{"compound": "F-terminated wurtzite ZnO(10-10) with 11.9 F/nm²", "system": "ligand transfer F* + BI3 → I* + BFI2, which hands I to a top Zn atom (originally bonded to 4 F and 1 O), 1.34 nm² cell", "method": "r2SCAN+rVV10", "remark": "the surface is metastable, as it has a lower form", "r(I-Zn) at the TS, bond formed [angstrom]": 3.23, "r(B-F) at the TS, bond formed [angstrom]": 1.33, "boron-iodine distance in the transition-state geometry, for the bond that breaks [angstrom]": 2.73, "lower bound for the TS imaginary mode (magnitude) [1/cm]": 82}